Simulation summary

Calculations on β-Ga2O3 (C2/m) with V on 1.67% of the Ga sites (6.3×10²⁰ cm⁻³) (periodic array of neutral dopants, site beside 6 O, at the undoped r2SCAN lattice, no spin-orbit coupling) with r²SCAN (remark: not checked against measurements) yield a theoretical average energy of the lowest majority-spin V d gap state above the VB edge of 2.01 eV, a theoretical bottom of the lowest majority-spin V d level in the gap (above the valence band edge) of 2.01 eV, a theoretical top of the lowest majority-spin vanadium d state in the gap, referenced to the valence band top of 2.01 eV, a percentage occupation of the lowest majority-spin V d-derived level in the band gap of 100 % and a share on V of the lowest majority-spin V d level in the gap of 87 %.